Simulation summary

LDA gives Ga_Cd in wurtz-stannite CdAg2SiS4 (sublattice concentration 1/4) (remark: doubtful: it includes the strain energy of another functional's geometry) a substitution energy E_sub of 0.97 eV.